First-principles data

Crystal; Symmetry; Method; Result
Ga11Y2O4; R-3m, no. 166; r2SCAN meta-GGA; total magnetic moment per atom 0.0 μB/atom
PtSb2S4; C2/m, no. 12; r2SCAN+rVV10; "D_calc 5.35 g/cm3; energy above the lowest-energy combination of other phases 86 meV atom⁻¹; atomisation energy per atom 3.73 eV/atom"
BiSrCs(101) surface; Pnma, no. 62; r2SCAN+rVV10; VBM depth below vacuum 2.4 eV
In2Zn3N4; P63/mmc, no. 194; r2SCAN+rVV10; "D_calc 6.65 g/cm3; energy above the lowest-energy combination of other phases 65 meV atom⁻¹; atomisation energy per atom 3.32 eV/atom; DOS at EF 0.00 per eV per atom"